Calculated properties

Q: What does GGA-PBE give for NbMoNi6 (Pmm2) (1 + 1 superlattice)?
A: The average distance from Mo to its 12 nearest neighbors is 2.574 Å.